Relaxed structures from a DFT study of S on Si's site at the 90° Shockley partial in Si (Fd-3m)

They can include metastable forms and reference structures, such as a clean host or a free molecule. Learned potentials proposed many of the starting structures, and made any amorphous part.

The defect in the dipole's cell (SSi575, charge +1, net moment 1 μB), relaxed in r2SCAN:
576
Lattice="18.8602 -18.9094 0.0129 21.0645 18.9094 -0.0214 0 0 15.3992" pbc="T T T"
Si 19.647 -16.15 0.016
Si 21.834 -15.347 0.019
Si 15.076 -12.999 0.012
Si 21.742 -12.989 0.015
Si 17.297 -12.204 0.016
Si 23.926 -12.158 0.014
Si 10.548 -9.874 0.014
Si 17.262 -9.84 0.013
Si 23.901 -9.815 0.012
Si 19.487 -9.056 0.014
Si 19.512 -6.698 0.016
Si 26.129 -6.691 0.008
Si 8.262 -5.886 0.008
Si 15.068 -5.9 0.008
Si 21.738 -5.909 0.017
Si 28.334 -5.909 0.009
Si 21.825 -3.555 0.02
Si 15.163 -3.533 0.009
Si 3.686 -2.759 0.017
Si 17.436 -2.759 0.011
Si 24.054 -2.768 0.026
Si 17.727 -0.41 0.019
Si 24.293 -0.421 0
Si 1.092 0.396 0.024
Si 19.962 0.399 0.007
Si 20.249 2.748 0.012
Si 34.026 2.703 0.007
Si 7.342 2.792 0.002
Si 13.741 2.897 0.019
Si 29.333 3.405 0.029
Si 22.497 3.546 0.015
Si 36.234 3.548 -0.001
Si 15.951 3.604 0.01
Si 29.357 5.812 0.013
Si 16.016 5.939 0.01
Si 22.614 5.903 0.007
Si 31.608 6.631 -0.006
Si 18.225 6.71 0.004
Si 24.859 6.676 0.011
Si 24.895 9.043 0.003
Si 11.645 9.071 -0.011
Si 18.251 9.056 0.002
Si 13.855 9.82 0.022
Si 20.458 9.848 -0.003
Si 27.13 9.824 0.011
Si 20.427 12.203 -0.009
Si 27.106 12.2 -0.002
Si 22.636 12.991 -0.008
Si 22.544 15.35 -0.012
Si 18.118 16.133 -0.017
Si 28.399 -3.548 0.053
Si 30.62 -2.859 0.132
Si 3.356 -0.399 0.078
Si 7.632 0.429 0.071
Si 13.838 12.151 0.051
Si 13.346 0.615 0.267
Si 31.134 -0.62 0.63
Si 11.133 0.618 1.259
Si 33.344 -0.602 1.637
Si 11.718 -3.426 1.808
Si 10.578 2.87 1.762
Si 16.333 -16.147 1.936
Si 18.532 -15.345 1.941
Si 18.427 -12.989 1.938
Si 25.027 -12.956 1.925
Si 13.9 -12.259 1.934
Si 20.634 -12.199 1.938
Si 13.893 -9.867 1.929
Si 20.598 -9.843 1.936
Si 27.189 -9.814 1.909
Si 16.133 -9.066 1.94
Si 29.403 -9.08 1.92
Si 9.432 -9.047 1.94
Si 22.806 -9.044 1.939
Si 29.401 -6.755 1.925
Si 16.163 -6.69 1.944
Si 22.83 -6.694 1.94
Si 9.436 -6.641 1.929
Si 18.409 -5.912 1.944
Si 25.045 -5.913 1.934
Si 11.687 -5.827 1.87
Si 25.128 -3.563 1.943
Si 4.839 -3.537 1.946
Si 18.507 -3.549 1.949
Si 33.756 -2.891 1.914
Si 20.754 -2.756 1.946
Si 14.054 -2.702 1.913
Si 20.995 -0.402 1.944
Si 27.593 -0.443 1.9
Si 23.244 0.404 1.93
Si 37.726 0.403 1.902
Si 23.599 2.744 1.933
Si 4.08 2.761 1.933
Si 16.963 2.752 1.94
Si 32.739 3.381 1.921
Si 19.187 3.546 1.94
Si 25.899 3.475 1.928
Si 6.23 3.61 1.906
Si 12.711 3.734 1.924
Si 32.723 5.796 1.916
Si 19.295 5.901 1.931
Si 25.987 5.858 1.92
Si 12.734 6.042 1.931
Si 14.951 6.736 1.935
Si 21.519 6.697 1.932
Si 8.344 6.772 1.864
Si 28.268 9.021 1.933
Si 14.959 9.062 1.942
Si 21.557 9.056 1.925
Si 17.157 9.846 1.926
Si 23.783 9.842 1.926
Si 17.125 12.189 1.92
Si 23.76 12.207 1.921
Si 19.317 12.986 1.917
Si 25.983 13.005 1.923
Si 19.223 15.336 1.908
Si 21.407 16.14 1.911
Si 21.095 18.499 1.919
Si 31.601 -6.014 2.009
Si 27.343 -2.792 1.978
Si 7.061 -2.707 1.955
Si 14.524 -0.372 2.014
Si 4.485 0.414 1.999
Si 16.741 0.399 1.969
Si 30.386 2.639 2.018
Si 28.25 6.619 1.953
Si 31.586 -3.691 2.07
Si 6.797 -0.34 2.107
Si 29.798 0.333 2.282
Si 11.233 -0.341 3.466
Si 34.274 0.338 3.648
Si 9.468 3.687 3.697
Si 26.089 -9.07 3.843
Si 12.778 -9.035 3.846
Si 12.792 -6.635 3.826
Si 10.659 -2.649 3.756
Si 24.284 -0.408 3.849
Si 36.582 -0.418 3.767
Si 1.111 0.403 3.841
Si 26.501 0.371 3.802
Si 33.995 2.701 3.817
Si 13.682 2.787 3.832
Si 36.218 3.531 3.829
Si 9.45 6.012 3.766
Si 31.611 6.631 3.849
Si 24.875 6.673 3.847
Si 18.241 9.037 3.848
Si 24.914 9.052 3.844
Si 20.42 12.191 3.843
Si 27.149 12.248 3.843
Si 22.627 12.979 3.844
Si 22.528 15.337 3.837
Si 18.118 16.144 3.827
Si 19.653 -16.148 3.866
Si 21.837 -15.343 3.87
Si 15.069 -13.013 3.855
Si 21.737 -12.992 3.864
Si 17.292 -12.215 3.86
Si 23.928 -12.194 3.86
Si 10.549 -9.874 3.86
Si 17.264 -9.851 3.86
Si 23.891 -9.852 3.86
Si 19.489 -9.063 3.861
Si 19.519 -6.703 3.862
Si 26.092 -6.743 3.856
Si 28.307 -6.041 3.855
Si 15.053 -5.872 3.867
Si 21.742 -5.907 3.863
Si 8.324 -5.807 3.862
Si 28.334 -3.737 3.873
Si 21.841 -3.553 3.863
Si 34.826 -3.61 3.865
Si 15.122 -3.495 3.875
Si 8.312 -3.391 3.854
Si 3.662 -2.769 3.861
Si 24.066 -2.761 3.863
Si 17.414 -2.746 3.877
Si 3.342 -0.408 3.868
Si 17.703 -0.395 3.938
Si 13.428 0.428 3.908
Si 19.966 0.399 3.901
Si 20.262 2.748 3.864
Si 26.986 2.695 3.884
Si 7.296 2.895 3.858
Si 15.901 3.55 3.861
Si 22.511 3.545 3.86
Si 29.358 5.818 3.908
Si 15.994 5.9 3.858
Si 22.625 5.906 3.853
Si 18.208 6.687 3.855
Si 11.641 6.782 3.85
Si 11.638 9.103 3.854
Si 13.86 9.813 3.871
Si 20.449 9.835 3.851
Si 27.152 9.854 3.85
Si 13.849 12.134 3.897
Si 16.025 12.956 3.852
Si 30.47 -2.876 4
Si 29.325 3.419 3.966
Si 7.706 0.604 4.124
Si 29.903 -0.628 4.491
Si 9.908 0.61 5.127
Si 27.704 -0.617 5.545
Si 10.444 2.855 5.63
Si 11.709 -3.436 5.741
Si 33.44 -0.429 5.677
Si 37.704 0.394 5.694
Si 8.357 6.751 5.717
Si 21.11 18.507 5.736
Si 16.306 -16.157 5.779
Si 18.513 -15.358 5.789
Si 18.416 -12.999 5.789
Si 25.024 -12.943 5.799
Si 13.945 -12.208 5.78
Si 20.625 -12.209 5.79
Si 20.588 -9.854 5.789
Si 13.917 -9.832 5.769
Si 27.196 -9.826 5.763
Si 9.432 -9.05 5.786
Si 22.796 -9.061 5.784
Si 29.401 -9.062 5.795
Si 16.153 -9.049 5.783
Si 16.18 -6.682 5.781
Si 22.816 -6.715 5.788
Si 29.402 -6.742 5.801
Si 9.435 -6.649 5.784
Si 31.609 -6.008 5.827
Si 18.425 -5.907 5.787
Si 25.026 -5.944 5.781
Si 11.682 -5.834 5.764
Si 4.823 -3.555 5.778
Si 25.089 -3.609 5.787
Si 18.529 -3.549 5.788
Si 27.298 -2.896 5.774
Si 20.778 -2.752 5.791
Si 33.714 -2.794 5.766
Si 7.03 -2.711 5.77
Si 14.015 -2.696 5.824
Si 21.059 -0.403 5.805
Si 4.322 0.407 5.82
Si 23.298 0.404 5.795
Si 16.95 2.748 5.791
Si 4.082 2.771 5.783
Si 23.597 2.752 5.789
Si 19.184 3.539 5.787
Si 25.872 3.522 5.789
Si 32.866 3.507 5.774
Si 6.238 3.631 5.802
Si 12.654 3.593 5.758
Si 12.699 5.94 5.765
Si 19.295 5.898 5.781
Si 25.975 5.887 5.783
Si 32.789 5.88 5.768
Si 14.917 6.689 5.78
Si 21.523 6.687 5.78
Si 28.23 6.663 5.802
Si 14.943 9.024 5.788
Si 21.558 9.047 5.774
Si 28.26 9.047 5.782
Si 17.147 9.815 5.771
Si 23.787 9.821 5.775
Si 17.127 12.157 5.763
Si 23.757 12.19 5.767
Si 19.312 12.985 5.764
Si 25.976 12.988 5.767
Si 19.226 15.343 5.755
Si 21.413 16.144 5.76
Si 31.591 -3.687 5.867
Si 6.53 -0.375 5.883
Si 16.581 0.407 5.862
Si 30.641 2.678 5.867
Si 14.259 -0.334 5.955
Si 31.255 0.371 6.093
Si 9.814 -0.373 7.311
Si 10.408 -2.682 7.598
Si 26.773 0.332 7.584
Si 34.523 0.367 7.583
Si 9.464 3.68 7.59
Si 9.441 6.003 7.645
Si 19.645 -16.151 7.715
Si 21.832 -15.348 7.719
Si 15.077 -12.997 7.71
Si 21.741 -12.991 7.715
Si 17.298 -12.203 7.715
Si 23.925 -12.16 7.715
Si 10.552 -9.866 7.713
Si 17.265 -9.838 7.714
Si 23.9 -9.818 7.712
Si 12.788 -9.054 7.696
Si 19.491 -9.053 7.714
Si 26.107 -9.036 7.689
Si 12.815 -6.668 7.675
Si 19.52 -6.692 7.717
Si 26.13 -6.697 7.704
Si 8.261 -5.887 7.708
Si 15.071 -5.897 7.708
Si 21.748 -5.902 7.714
Si 28.342 -5.931 7.723
Si 28.397 -3.589 7.724
Si 34.823 -3.634 7.665
Si 8.186 -3.512 7.698
Si 15.166 -3.531 7.709
Si 21.853 -3.544 7.718
Si 3.685 -2.759 7.717
Si 17.441 -2.757 7.712
Si 24.088 -2.752 7.71
Si 17.742 -0.409 7.725
Si 24.455 -0.412 7.66
Si 36.732 -0.412 7.651
Si 1.086 0.395 7.724
Si 19.986 0.396 7.715
Si 20.259 2.746 7.714
Si 27.031 2.689 7.674
Si 34.025 2.702 7.699
Si 7.341 2.792 7.703
Si 13.739 2.899 7.719
Si 29.338 3.438 7.724
Si 22.509 3.541 7.714
Si 36.233 3.548 7.697
Si 15.949 3.606 7.711
Si 29.366 5.832 7.71
Si 16.014 5.94 7.709
Si 22.619 5.898 7.709
Si 31.615 6.643 7.692
Si 18.224 6.712 7.704
Si 24.868 6.658 7.717
Si 11.642 6.752 7.689
Si 24.899 9.031 7.708
Si 11.64 9.078 7.699
Si 18.25 9.057 7.701
Si 13.857 9.807 7.711
Si 20.458 9.849 7.697
Si 27.131 9.822 7.711
Si 13.843 12.132 7.727
Si 20.426 12.204 7.691
Si 27.106 12.199 7.699
Si 16.028 12.94 7.678
Si 22.636 12.991 7.691
Si 22.543 15.35 7.687
Si 18.118 16.133 7.676
Si 30.612 -2.867 7.824
Si 3.352 -0.4 7.778
Si 7.63 0.428 7.772
Si 13.342 0.616 7.967
Si 31.163 -0.615 8.25
Si 11.13 0.619 8.958
Si 33.333 -0.608 9.339
Si 11.718 -3.426 9.507
Si 10.576 2.871 9.463
Si 16.33 -16.148 9.635
Si 18.53 -15.345 9.641
Si 18.427 -12.988 9.638
Si 25.026 -12.956 9.626
Si 13.905 -12.253 9.634
Si 20.634 -12.197 9.638
Si 13.897 -9.862 9.629
Si 20.601 -9.84 9.636
Si 27.187 -9.813 9.612
Si 16.137 -9.062 9.64
Si 29.397 -9.072 9.638
Si 9.434 -9.046 9.64
Si 22.81 -9.038 9.638
Si 16.168 -6.686 9.644
Si 22.839 -6.688 9.638
Si 29.394 -6.745 9.649
Si 9.436 -6.641 9.629
Si 18.415 -5.908 9.642
Si 25.056 -5.903 9.63
Si 11.687 -5.826 9.569
Si 25.151 -3.551 9.634
Si 4.837 -3.537 9.646
Si 18.517 -3.544 9.647
Si 33.768 -2.894 9.606
Si 20.769 -2.752 9.639
Si 27.371 -2.776 9.649
Si 14.054 -2.701 9.611
Si 21.058 -0.403 9.637
Si 27.665 -0.432 9.644
Si 23.342 0.39 9.592
Si 37.714 0.401 9.605
Si 23.62 2.737 9.63
Si 4.079 2.761 9.633
Si 16.962 2.755 9.639
Si 32.753 3.395 9.618
Si 19.188 3.548 9.636
Si 25.921 3.453 9.635
Si 6.229 3.611 9.607
Si 12.709 3.734 9.624
Si 25.998 5.844 9.638
Si 32.73 5.806 9.613
Si 19.295 5.902 9.63
Si 12.733 6.042 9.633
Si 14.95 6.738 9.635
Si 21.52 6.697 9.629
Si 8.343 6.773 9.566
Si 28.269 9.023 9.634
Si 14.958 9.064 9.64
Si 21.557 9.056 9.625
Si 17.155 9.848 9.625
Si 23.783 9.841 9.624
Si 17.123 12.191 9.619
Si 23.76 12.207 9.62
Si 19.315 12.988 9.616
Si 25.982 13.005 9.623
Si 19.218 15.338 9.605
Si 21.404 16.141 9.61
Si 21.086 18.5 9.62
Si 31.612 -6.059 9.686
Si 31.623 -3.754 9.715
Si 7.06 -2.707 9.655
Si 14.523 -0.372 9.711
Si 4.483 0.414 9.698
Si 16.74 0.401 9.665
Si 30.407 2.674 9.7
Si 28.255 6.622 9.655
Si 6.795 -0.34 9.807
Si 29.873 0.368 9.893
Si 11.232 -0.342 11.164
Si 34.252 0.331 11.357
Si 9.468 3.687 11.398
Si 26.098 -9.052 11.545
Si 12.779 -9.034 11.545
Si 12.792 -6.634 11.525
Si 10.659 -2.65 11.455
Si 36.57 -0.416 11.476
Si 1.108 0.405 11.54
Si 33.992 2.698 11.518
Si 13.682 2.785 11.53
Si 22.513 3.542 11.548
Si 36.216 3.528 11.53
Si 22.626 5.905 11.549
Si 9.451 6.012 11.467
Si 31.615 6.63 11.55
Si 24.874 6.678 11.545
Si 18.239 9.039 11.547
Si 24.913 9.055 11.543
Si 20.447 9.837 11.549
Si 20.418 12.193 11.542
Si 27.149 12.248 11.544
Si 22.625 12.982 11.542
Si 22.525 15.339 11.536
Si 18.118 16.147 11.528
Si 19.653 -16.145 11.566
Si 21.838 -15.339 11.57
Si 15.069 -13.014 11.555
Si 21.74 -12.987 11.563
Si 17.292 -12.215 11.561
Si 23.932 -12.185 11.56
Si 10.55 -9.874 11.56
Si 17.265 -9.85 11.56
Si 23.898 -9.839 11.56
Si 19.491 -9.061 11.561
Si 19.521 -6.702 11.562
Si 26.106 -6.717 11.557
Si 28.309 -5.967 11.58
Si 15.053 -5.872 11.566
Si 21.747 -5.905 11.561
Si 8.324 -5.807 11.562
Si 21.842 -3.551 11.562
Si 28.37 -3.628 11.573
Si 34.827 -3.609 11.565
Si 15.123 -3.494 11.572
Si 8.312 -3.391 11.553
Si 3.66 -2.768 11.561
Si 24.073 -2.764 11.552
Si 17.415 -2.745 11.571
Si 3.339 -0.407 11.567
Si 17.71 -0.395 11.625
Si 24.31 -0.417 11.568
Si 13.427 0.427 11.604
Si 19.978 0.398 11.576
Si 26.545 0.351 11.565
Si 20.263 2.748 11.558
Si 27.013 2.689 11.624
Si 7.296 2.894 11.558
Si 15.899 3.554 11.559
Si 29.363 5.819 11.608
Si 15.993 5.905 11.559
Si 18.207 6.689 11.553
Si 11.642 6.78 11.553
Si 11.639 9.101 11.559
Si 13.862 9.812 11.574
Si 27.153 9.854 11.551
Si 13.851 12.132 11.597
Si 16.027 12.957 11.553
Si 30.575 -2.933 11.651
Si 29.345 3.419 11.665
Si 7.706 0.604 11.823
Si 30.443 -0.655 11.894
Si 9.908 0.609 12.826
Si 10.445 2.854 13.329
Si 11.709 -3.437 13.44
Si 33.421 -0.425 13.4
Si 37.705 0.394 13.395
Si 8.358 6.753 13.416
Si 21.111 18.509 13.437
Si 16.307 -16.156 13.48
Si 18.515 -15.356 13.489
Si 18.419 -12.996 13.489
Si 25.026 -12.941 13.498
Si 13.943 -12.212 13.48
Si 20.628 -12.203 13.489
Si 13.915 -9.836 13.469
Si 20.594 -9.846 13.489
Si 27.197 -9.822 13.462
Si 9.432 -9.052 13.487
Si 16.15 -9.052 13.482
Si 29.4 -9.054 13.493
Si 22.804 -9.048 13.484
Si 16.177 -6.684 13.48
Si 22.823 -6.698 13.489
Si 29.403 -6.728 13.501
Si 9.435 -6.65 13.484
Si 31.615 -6.013 13.536
Si 18.422 -5.909 13.485
Si 25.042 -5.924 13.485
Si 11.681 -5.835 13.463
Si 4.823 -3.554 13.477
Si 18.522 -3.551 13.484
Si 25.085 -3.575 13.493
Si 20.771 -2.754 13.486
Si 27.301 -2.838 13.503
Si 33.725 -2.789 13.473
Si 7.031 -2.71 13.469
Si 14.015 -2.696 13.521
S 27.51 -0.558 13.469
Si 21.034 -0.403 13.494
Si 4.323 0.408 13.518
Si 23.262 0.412 13.481
Si 16.949 2.748 13.487
Si 4.083 2.773 13.482
Si 23.583 2.758 13.486
Si 19.183 3.54 13.48
Si 25.856 3.534 13.489
Si 32.866 3.497 13.478
Si 6.239 3.633 13.501
Si 12.657 3.588 13.456
Si 12.702 5.934 13.463
Si 19.293 5.898 13.477
Si 25.972 5.899 13.483
Si 32.786 5.872 13.47
Si 14.917 6.694 13.484
Si 21.52 6.688 13.475
Si 28.231 6.658 13.504
Si 14.941 9.032 13.495
Si 21.557 9.048 13.471
Si 28.261 9.045 13.483
Si 17.147 9.816 13.473
Si 23.783 9.829 13.47
Si 17.127 12.158 13.464
Si 23.755 12.195 13.464
Si 19.312 12.986 13.465
Si 25.975 12.99 13.467
Si 19.223 15.343 13.457
Si 21.411 16.145 13.461
Si 31.611 -3.696 13.582
Si 6.531 -0.375 13.582
Si 14.259 -0.334 13.65
Si 16.581 0.406 13.55
Si 30.641 2.668 13.565
Si 31.21 0.356 13.833
Si 9.816 -0.373 15.01
Si 10.409 -2.682 15.297
Si 34.532 0.373 15.288
Si 9.466 3.679 15.289
Si 9.443 6.003 15.343
Si 12.784 -9.059 15.396
Si 26.109 -9.033 15.388
Si 12.812 -6.672 15.375
Si 34.822 -3.632 15.375
Si 8.187 -3.512 15.397
Si 36.739 -0.413 15.353
Si 26.538 0.341 15.365
Si 27.004 2.684 15.361
Si 11.646 6.747 15.383
Si 16.029 12.942 15.381
